scission of the Si–N bond of Si(OH)<sub>2</sub>–NH in the SiNx ring cluster Si(OH)<sub>2</sub>NH(SiH<sub>2</sub>NH) by HF accompanied by H<sub>3</sub>O⁺ in aqueous solution, reactants plus 3 explicit H2O, preformed etchant complex conc. 1 M, associative mechanism; PBE0-D3(BJ)/SMD//B3LYP-D4 (remark: this method missed its lab check); G(reactant complex) − G(separated reactants) at 25 °C -15.0 kJ/mol
HfSiO4 [I41/amd], K on Si's site; DD-RSH-CAM; nearest-neighbour K–O distance, charge state 0 2.28 Å; K off-site displacement, q = 0 1.46 Å; nearest-neighbour K–O distance, charge state -1 2.27 Å; K off-site displacement, q = -1 0.91 Å; nearest-neighbour K–O distance, charge state -3 2.18 Å; K off-site displacement, q = -3 0.89 Å